DFT results

At the HSE06 level, phosphorus occupying an indium lattice site near the interface of Al2O3 on In-terminated InP(001) (0.9 Å into the InP from interface 1, the upper cation-terminated (001) face of InP against Al2O3, at a site bonded to 3 O + 2 P) (remark: one site in one model; one charge is only metastable; a charge may be bound only by the small cell; this method missed its lab check; includes rebonding) shows a vertical charge transition level above the InP VBM (charge -1 → -2) of 2.07 eV, a Franck-Condon relaxation energy in charge state -2 after the vertical transition from -1 of 0.56 eV, a vertical charge transition level above the InP VBM (charge -2 → -1) of 0.63 eV, a Franck-Condon relaxation energy in charge state -1 after the vertical transition from -2 of 0.88 eV and a ΔQ = (Σ mi ΔR_i²)^½ between charge states -1 and -2 of 10.8 amu^½ Å.